interfacial diffusion of Ta at the Mo(110)/TiN(111) coincidence interface with Ti-terminated TiN, 14:13 heterointerface supercell, azimuthal angle 0.8°, misfit strain of 0.2% and -2.7% accommodated in TiN / r2SCAN meta-GGA (remark: this method missed its lab check; an idealized interface) / ΔE_sub of Ta relative to the most stable Ta state there 0.00 eV / relative stability of the Ta_Mo–V_Mo pair (energy above the most stable Ta state there) 2.86 eV
tantalum diffusing along a symmetric Σ3 (111)[1-10] tilt boundary in FCC rhodium / DFT (PBEsol) (remark: the same calculation in r2SCAN missed its lab check) / ΔE_sub of Ta relative to the most stable Ta state there 0.00 eV / relative stability of the Ta_Rh–V_Rh pair (energy above the most stable Ta state there) 1.67 eV
Ta diffusion along the Rh(111)/N-terminated TiN(111) coincidence interface, 16:13 heterointerface supercell, azimuthal angle 13.9°, misfit strain of -0.4% and -0.4% accommodated in TiN / r2SCAN meta-GGA (remark: this method missed its lab check; an idealized interface) / ΔE_sub of Ta relative to the most stable Ta state there 0.00 eV / relative stability of the Ta_Rh–V_Rh pair (energy above the most stable Ta state there) 0.36 eV